First-principles data

ScAs3Te6 (R3m) / DFT (LDA) / electron effective mass m*: 0.11 m₀
strontium niobium oxide SrNb2O6 (No. 12) / DFT-PBEsol / electron effective mass m*: 1.09 m₀
In5PSb4 (No. 82) / r2SCAN+rVV10 (remark: doubtful: the gap is so narrow that the bands may be inverted) / electron effective mass m*: 0.02 m₀
Au2KRbSeS (No. 38) / DFT-PBEsol / electron effective mass m*: 0.38 m₀
lead magnesium selenide PbMg5Se6 (No. 12) / DFT (LDA) / electron effective mass m*: 0.33 m₀
ScAg2BSe4 (No. 82) / DFT-r2SCAN / electron effective mass m*: 1.12 m₀
CdSrICl3 (R3m) / DFT-r2SCAN / electron effective mass m*: 0.56 m₀
sodium cadmium lead oxide Na2CdPbO4 (No. 121) / TASK / electron effective mass m*: 0.48 m₀